Simulation summary

Rb6CaCl8 (rubidium calcium chloride) (space group #148) by r2SCAN+rVV10 -> electron density of states mass 0.48 m_e, effective density of conduction states at 300 K 8.2e+18 per cm³, distance to the next conduction band 1.20 eV, hole mass 16 m_e, hole density of states mass 20 m_e, effective density of valence states at 300 K 2.3e+21 per cm³
CuAg4Ga2 (space group Cmmm) by r2SCAN -> volume 16.9 Å³ per atom